Calculations on CaF2 [Fm-3m] with SevenNet-0 (machine-learned potential) yield a bulk modulus B0 of 74 GPa. Experimentally, CaF2 (Fm-3m) has a bulk modulus of 88 GPa (cubic, polycrystal, 293 K).